Calculated properties

[DFT-PBEsol] CdBi2Te2Se2 (C2), with the lattice vectors of CdIn2Te2Se2 (remark: without LO-TO splitting): highest-frequency Γ mode without LO–TO splitting = 169 1/cm
[hybrid DFT (HSE06)] Cd2HgBeS4 (Pmm2) (remark: without LO-TO splitting): highest-frequency Γ mode without LO–TO splitting = 522 1/cm
[r²SCAN+D3(BJ)-ATM] CaSiTeO6 (P-6c2) (remark: without LO-TO splitting): highest-frequency Γ mode without LO–TO splitting = 832 1/cm
[r²SCAN+D4] SrO3 (Aea2), shear strain of +3% between the [100] and [010] directions (remark: without LO-TO splitting): highest-frequency Γ mode without LO–TO splitting = 920 1/cm